First-principles data

r2SCAN meta-GGA predicts that Li₃Rh₂Al₄ (space group P-3m1, #164) has a mean Bader effective charge Q_B of Li of 0.83 e, a mean Bader effective charge Q_B of Rh of -3.65 e and a mean Bader effective charge Q_B of Al of 1.20 e. r2SCAN meta-GGA gives Ti₃V₂Al₃ (space group Immm, #71) a Ti 3d projected DOS at the Fermi level (states/eV per Ti atom) of 0.81, a V 3d projected DOS at the Fermi level (states/eV per V atom) of 0.89 and an Al 3p projected DOS at the Fermi level (states/eV per Al atom) of 0.13.